Calculated properties

Formula & Symmetry & System & Functional & Result \\
\hline
Mg3Ag2Ga9 & C2/m & - & DFT (r2SCAN) & a-axis length 12.86 Å; lattice parameter b 9.685 Å; unit-cell parameter c 4.284 Å \\
Ta3S2 & I4/mmm & Hf substituting for Ta (10-fold site), 1 in 15 & r2SCAN+D3(BJ) & a-axis length 3.315 Å; unit-cell parameter c 14.92 Å; average distance from the dopant site to its 10 nearest neighbors 2.863 Å; relative change in volume per atom -3.285 % \\